Q: What does LDA give for HfSSe [P21/m] (-1.6% strain applied along the [001] axis)?
A: The energy relative to the unstrained structure is 2.619 meV atom⁻¹ and the uniaxial normal stress (compression negative) is -2.095 GPa.

Task: estimate the PBE+D3(BJ) result for zinc-blende ZnS [F-43m] (-0.75% uniaxial strain along [111]).
Answer: energy relative to the unstrained structure 0.400 meV atom⁻¹ and uniaxial normal stress (compression negative) -0.882 GPa

Q: What does MACE-MPA-0+D3(BJ) (machine-learned potential) give for NaCoO2 (sodium cobalt oxide) [Pmmn] (-1% strain applied along the [001] axis)?
A: The energy relative to the unstrained structure is 0.527 meV atom⁻¹ and the uniaxial normal stress (compression negative) is -1.674 GPa.

Task: estimate the PET-OMAD-S (machine-learned potential) result for WTa3C2N2 [Cm] ((100)-plane biaxial strain: -2.4%).
Answer: energy relative to the unstrained structure 26.96 meV atom⁻¹ and average in-plane stress (tensile positive) -17.79 GPa

Q: What does Tersoff (force field) give for C [Fd-3m] (-0.5% strain applied along the [110] axis)?
A: The energy relative to the unstrained structure is 0.542 meV atom⁻¹ and the uniaxial normal stress (compression negative) is -6.151 GPa.

Task: estimate the PET-OMAD-S (machine-learned potential) result for ordered Cd0.75Hg0.25Te [Cm] ((010)-plane biaxial strain: -1.5%).
Answer: energy relative to the unstrained structure 2.653 meV atom⁻¹ and average in-plane stress (tensile positive) -0.812 GPa

Q: What does PET-MAD-S 1.6 (machine-learned potential) give for InAlO3 (indium aluminum oxide) [P63/mmc] (+1% (0001) biaxial strain, out-of-plane dimension fixed)?
A: The energy relative to the unstrained structure is 3.111 meV atom⁻¹ and the average in-plane stress (tensile positive) is 4.482 GPa.

Task: estimate the PBE result for Li2TaNbS6 (lithium tantalum niobium sulfide) [R3] ((0001)-plane biaxial strain: +1%).
Answer: energy relative to the unstrained structure 1.128 meV atom⁻¹ and average in-plane stress (tensile positive) 0.917 GPa

Q: What does PET-MAD-S 1.6 (machine-learned potential) give for PdNiGe2 (palladium nickel germanide) [Pmn21] (+0.5% strain applied along the [100] axis)?
A: The energy relative to the unstrained structure is 0.079 meV atom⁻¹ and the uniaxial normal stress (compression negative) is 0.345 GPa.

Task: estimate the MACE-MPA-0 (machine-learned potential) result for the Ba-Ag compound Ba3Ag2 [R-3] (+2% strain applied along the [11-20] axis).
Answer: energy relative to the unstrained structure 0.786 meV atom⁻¹ and uniaxial normal stress (compression negative) 0.301 GPa

Task: estimate the PET-OMAD-S (machine-learned potential) result for Ga2NP [P3m1] ((0001)-plane biaxial strain: +1.5%).
Answer: energy relative to the unstrained structure 4.176 meV atom⁻¹ and average in-plane stress (tensile positive) 2.904 GPa

Task: estimate the PET-OMAD-S+D3(BJ) (machine-learned potential) result for GaCuSSe [Pmm2] ((001)-plane biaxial strain: +2%).
Answer: energy relative to the unstrained structure 3.978 meV atom⁻¹ and average in-plane stress (tensile positive) 1.585 GPa